{"formula": "InGaZnO4 (amorphous, low density, 4.75 g/cm³)", "case": "Zn atom (bonded to 4 O; 2.97 Å from the defect) at interstitial H (charge +1; as a hydroxyl; nearest metals Ga at 2.6 Å, In at 2.8 Å, Ga at 2.9 Å, Zn at 3.0 Å and Zn at 3.4 Å)", "xc": "r2SCAN", "remark": "such values missed their lab check; a learned potential made the glass", "QCC C_Q for Zn-67 [MHz]": 32.3, "asymmetry parameter of the nuclear quadrupole interaction": 0.68}